Calculated properties

| Crystal | Symmetry | System | Method | Remark | Result | expt. |
|---|---|---|---|---|---|---|
| MnSn₂V₈WO₂₈ | P-1 | - | r2SCAN | - | theoretical electronic band gap 0.2 eV | - |
| Sc3AlO6 | R-3 | - | r2SCAN | - | B0 194 GPa | - |
| Rb3Ti8N12 | P-3m1 | - | r2SCAN | - | net magnetization 0.0 Bohr magnetons per atom | - |
| Li₆InN₃ | C2/m | - | HSE06 | - | theoretical lowest direct bandgap 2.61 eV | - |
| Er3NiPd | R3 | - | r2SCAN | - | V/N 22 Å3/atom | - |
| SrCa₃Mn₈O₁₆ | Pm | - | r2SCAN+U | - | B0 120 GPa | - |
| Ag₃₂Cu₁₅Ge₂O₄(PO₄)₁₅ | P1 | - | r2SCAN, without spin-orbit coupling, averaged at 300 K, over all directions | - | mean hole effective mass mh* 18.96 mₑ | - |
| NaTe₂ | I4/mcm | - | r2SCAN | - | rigidity modulus 12.6 GPa; Young modulus 32.6 GPa | - |
| BeSiAs₂ | Pmc2₁ | interstitial H atom (Hᵢ) | the study of a defect (r2SCAN+rVV10, against HSE06's band edges) | - | defect formation energy at mid-gap under the most favorable growth conditions 2.05 eV | - |
| BaTiN2 | P4/nmm | - | r2SCAN | - | theoretical lowest direct bandgap 1.21 eV | - |
| (021) Y₂C₂Te surface | Pnma | - | r2SCAN+rVV10 | - | workfunction 2.9 eV | - |
| YCu₄P₂ | P4₂/mnm | - | r2SCAN | - | B0 132 GPa | - |
| (11-2) LaYCoAlO₆ surface | P2₁ | nonmagnetic calculation | r2SCAN | - | specific surface energy 1.6 J/m^2 | - |
| (10-11) Cu₃TaSeS₃ surface | R3m | - | r2SCAN | may be polar | specific surface energy 0.7 J/m^2 | - |
| wurtzite-derived Zn2SbN3 | Cmc21 | - | r2SCAN+rVV10 | - | mass density 6.38 g/cc; formation energy with respect to competing phases 52 meV atom⁻¹; E_coh 3.43 eV/atom | - |
| zinc oxide (ZnO) | Immm | - | r2SCAN | - | mass density 6.02 g/cc; formation energy with respect to competing phases 86 meV atom⁻¹; E_coh 3.68 eV/atom | ZnO (P63mc): cohesive energy 174 kcal/mol, or 3.77 eV per atom (four-coordinate structure); ZnO (zincite, P63mc): density 5.675 g/cm³ (at STP) |